Simulation summary

a shorted capacitor of polar (Pca21) Hf0.5Zr0.5O2 (001) between RuAl(110) electrodes, 8 cation planes thick, ordered alloy, CsCl-type RuAl strained to fit the film, abrupt single-domain model, polarization counted from cubic fluorite, with 1/2 O removed for each outermost cation at its top interface, polarized away from the top interface, at the interface that the polarization points toward by r2SCAN+rVV10 (remark: not checked against measurements; the film reconstructed here) => interfacial O–Al contact density (O in the film, Al in the electrode) 5.0 per nm², smallest interatomic separation between film-side O and electrode-side Al 1.82 angstrom, mean interfacial bond length between film O and electrode Al 1.92 angstrom, interfacial O–Ru contact density (O in the film, Ru in the electrode) 5.0 per nm², smallest interatomic separation between film-side O and electrode-side Ru 2.18 angstrom, mean interfacial bond length between film O and electrode Ru 2.24 angstrom